DFT results

perovskite BaSnO3, (110) film at 0% biaxial strain, space group Pm-3m | HSE06 on r2SCAN+rVV10 geometries (remark: not checked against measurements) | calculated energy gap: 2.63 eV
anatase TiO2 with 4 Ce for Ti in 8 formula units, one quasi-random cell, stress-free, space group P21 | HSE06 on r2SCAN+rVV10 geometries (remark: not checked against measurements; the anatase cell is probably only metastable; the anatase cell is partly reconstructed) | calculated energy gap: 3.48 eV
w-Al₀.₇₅Sc₀.₂₅N:La with La at 12.5% of cation sites, cell relaxed to zero stress, single Al₃₀Sc₁₂La₆N₄₈ SQS, lowest-energy polarization inversion path found with no imposed uniformity, 48 f.u. | HSE06 on r2SCAN+rVV10 geometries | calculated energy gap (at the transition state): 3.58 eV
w-GaN:B with B at 16.7% of cation sites, -2% biaxially strained (0001) film, disorder represented by a single Ga₄₀B₈N₄₈ SQS, concerted polarization flip through the flat-layered hexagonal structure | HSE06 on r2SCAN+rVV10 geometries | calculated energy gap (at the transition state): 3.35 eV